First-principles data

* the intermediate in the aqueous cleavage of the In-As bond of In(OH)2(H2O)-AsH2 (a cluster model of InAs) by OH⁻, 6 further explicit waters, etchant at 1 mol/L, hydrolysis; at this point: with the bond broken and no new group other than water on the metal: B3LYP-D4/C-PCM In–As_LG distance (LG: leaving group) 4.428 angstrom